DFT results

Compound & Case & Method & Remark & Relative energy with respect to the ferroelectric Pca2_1 film [meV per formula unit] \\
\hline
titanium-doped HfO$_{2}$, monoclinic P21/c polymorph, 12.5% cation-site doping & polar-phase (001) in-plane lattice, ε$_{∥}$ = -2%, this phase in its lowest-energy epitaxial orientation, single quasirandom Hf$_{28}$Ti$_{4}$O$_{64}$ supercell & DFT-LDA & not checked against measurements & -49.5 \\
titanium-doped Hf$_{0.5}$Zr$_{0.5}$O$_{2}$, monoclinic P21/c polymorph, 12.5% cation-site doping & polar-phase (001) in-plane lattice, ε$_{∥}$ = 0%, this phase in its lowest-energy epitaxial orientation, single quasirandom Hf$_{14}$Zr$_{14}$Ti$_{4}$O$_{64}$ supercell & HSE06 on r2SCAN+rVV10 geometries & not checked against measurements & -56.2 \\
Y-doped orthorhombic Pbcn HfO$_{2}$ with 6.25% of cation sites doped and charge-compensating O vacancies on 1.56% of O sites & polar-phase (001) in-plane lattice, ε$_{∥}$ = -3%, this phase in its lowest-energy epitaxial orientation, single quasirandom Hf$_{30}$Y$_{2}$O$_{63}$ supercell & DFT (r2SCAN) & not checked against measurements & -15.0 \\
ZrO$_{2}$ with the monoclinic P21/c structure, Y acceptors on 12.5% of the cation sublattice, O-site vacancies (3.12%) providing charge compensation & polar-phase (111) in-plane lattice, ε$_{∥}$ = +2%, this phase in its lowest-energy epitaxial orientation, single quasirandom Zr$_{28}$Y$_{4}$O$_{62}$ supercell & r2SCAN+rVV10 & not checked against measurements; the polar phase is strongly distorted; a more distorted form of the stress-free polar phase is lower & -8.3 \\
Gd-substituted Pbca Hf$_{0.5}$Zr$_{0.5}$O$_{2}$ (antipolar orthorhombic), Gd/(all cations) = 12.5%, compensating O vacancy site fraction = 3.12% & polar-phase (111) in-plane lattice, ε$_{∥}$ = -2%, this phase in its lowest-energy epitaxial orientation, single quasirandom Hf$_{14}$Zr$_{14}$Gd$_{4}$O$_{62}$ supercell & DFT (r2SCAN) & not checked against measurements & 6.8 \\
Sc-substituted polar orthorhombic HfO$_{2}$ with Sc on 6.25% of cation sites and 1.56% of the O sites vacant to compensate it & polar-phase (001) in-plane lattice, ε$_{∥}$ = -1%, this phase in its lowest-energy epitaxial orientation, single quasirandom Hf$_{30}$Sc$_{2}$O$_{63}$ supercell & HSE06 on r2SCAN+rVV10 geometries & not checked against measurements & 0.0 \\
Gd-substituted polar orthorhombic ZrO$_{2}$ with Gd on 12.5% of cation sites and 3.12% of the O sites vacant to compensate it & polar-phase (111) in-plane lattice, ε$_{∥}$ = +2%, this phase in its lowest-energy epitaxial orientation, single quasirandom Zr$_{28}$Gd$_{4}$O$_{62}$ supercell & DFT (PBEsol) & not checked against measurements; the polar phase is strongly distorted; a more distorted form of the stress-free polar phase is lower; the best-oriented polar phase is strongly distorted & 0.0 \\
tetragonal ZrO$_{2}$ (P42/nmc) & in-plane lattice fixed to the polar phase's (101) plane at +1% biaxial strain, most stable orientation of this phase & DFT (r2SCAN) & the same calculation in r2SCAN+rVV10 missed its lab check & 27.1 \\